Simulation summary

Crystal, Symmetry, Method, Fraction of the total integrated Raman intensity in the strongest peak [%]
RbLiO, Pnma, "perturbation theory for the Raman spectrum (r²SCAN, on rev-vdW-DF2's modes)", 33